B_Si at film site 10 (coordinated by 6 Ti and 3 Si) of the a-Ti₀.₃₃(Si,Ge)0.67/Si₀.₅Ge₀.₅ contact (sample 2) was studied in r²SCAN (VASP, relaxed, force limit: 0.01), where its segregation energy from the bulk equals -0.257 eV, its shift of the electron barrier equals 0.0369 eV and its volume added by the dopant equals -2.52 Å³.

interstitial S in the amorphous film of an a-Ti₀.₆₂(Si,Ge)0.38/Si₀.₅Ge₀.₅ contact (site 3, 4 Ti, 2 Ge and 1 Si neighbors, sample 3) was studied in PET-MAD (a learned potential, unrelaxed), where its segregation energy from the bulk equals 1.84 eV.